First-principles data

compound	space group	case	functional	remark	result
cubic MgAl2O4 (110) deposited on fluorite ThO2 (110)	-	-	r2SCAN+rVV10	-	work of interfacial separation 1.57 J/m^2; minimum interfacial distance 1.79 angstrom; interface dipole 1.18 eV
cubic LiCl (100)/tetragonal SrO2 (001) interface, coincidence cell 2	-	-	r2SCAN+rVV10 with HSE06 band edges	-	valence band offset ΔEv (positive if lower in the substrate) -1.47 eV; conduction band offset ΔEc (positive if lower in the substrate) 1.72 eV
cubic CuI (110) deposited on TiO2 (110) (P42/mnm)	-	-	r2SCAN+rVV10	-	work of interfacial separation 0.236 J/m^2; minimum interfacial distance 2.00 angstrom; interface dipole -0.326 eV
cubic CaSe (100) deposited on cubic BaSnO3 (100), coincidence cell 2	-	-	r2SCAN+rVV10	-	work of interfacial separation 0.841 J/m^2; minimum interfacial distance 2.39 angstrom; interface dipole -0.441 eV
fcc Pt (100) deposited on monoclinic Ga2O3 (100), coincidence cell 2	-	-	r2SCAN+rVV10	this method failed a lab check: work of separation	work of interfacial separation 1.00 J/m^2
D88 pentatitanium trisilicide	-	partner: Cu(111)	r2SCAN+rVV10	-	r2SCAN+rVV10 work of adhesion Wad with Cu(111) 3.10 J/m^2; wetting ratio Wad/2γ with Cu(111) (r²SCAN+rVV10) 0.83
KTaO3/KNb0.75Sb0.25O3 on a (001) Ba0.5Ca0.5Hf0.5Sn0.5O3 substrate	-	-	a dielectric-dependent hybrid+SOC	this method failed a lab check: barrier for electrons	conduction band offset ΔEc (positive if lower in the first layer) -0.565 eV
orthorhombic In1 Pd1 Sn1	Fmmm	(101)-oriented surface	r²SCAN	-	surface energy γ 0.74 J/m^2